The initial uptake of tricarbonyl(trimethylenemethane)ruthenium after the inhibitor methanethiol (100 Pa; a full layer wherever it stays) on bare TiN(100) versus amorphous Si3N4 with 4.3 NH2 and 4.3 NH per nm² (precursor at 10 Pa) was studied in transition-state theory on optB88-vdW//r2SCAN+rVV10 (no better than guessing on published processes) (remark: r2SCAN+rVV10 missed its lab check on sticking probabilities; first steps on ideal surfaces, not a film's selectivity; one patch of a glass that a learned potential made; the limits are for a further step that takes 1 s or no time; the slab has a lower form; this approach missed its lab check on selectivity; uptake on TiN(100) is rough), where its lower limit of log10 of the uptake rate on TiN(100) over that on Si3N4 (150 °C) equals -14.9, its lower limit of log10 of the uptake rate on TiN(100) over that on Si3N4 (250 °C) equals -12.4, its lower limit of log10 of the uptake rate on TiN(100) over that on Si3N4 (350 °C) equals -10.7, its upper limit of log10 of the uptake rate on TiN(100) over that on Si3N4 (150 °C) equals -7.1, its upper limit of log10 of the uptake rate on TiN(100) over that on Si3N4 (250 °C) equals -4.7 and its upper limit of log10 of the uptake rate on TiN(100) over that on Si3N4 (350 °C) equals -4.3.